First-principles data

crystal	case	method	remark	result
α-cristobalite SiO2(101) with 4.9 single silanols per nm²	reaction O-SiH(NMe2)2* + H2O → O-SiH(NMe2)(OH)* + HNMe2 (co-reactant's ligand exchange; following O-H* + SiH(NMe2)3 → O-SiH(NMe2)2* + HNMe2; the grafted Si is bonded to one O of the surface), 1.63 nm² cell	RPBE//r²SCAN+rVV10	r2SCAN+rVV10 missed its lab check on barriers; a higher saddle may lie on the way	ΔE‡ (from the adsorbed state) 1.17 eV; ETS − E(separated reactants) 1.01 eV
otherwise H-terminated Si(110)	reaction GeH3CH3(g) → GeH2CH3* + H* (dissociative adsorption) at two bonded surface atoms (bare Si and bare Si), 1.25 nm² supercell	HSE06-D3(BJ)//r²SCAN+rVV10	r2SCAN+rVV10 missed its lab check on barriers	ΔE‡ (from the adsorbed state) 0.41 eV; ETS − E(separated reactants) -0.25 eV; energy barrier of the reverse step 2.29 eV; overall activation energy, largest rise from any state to a later one 0.41 eV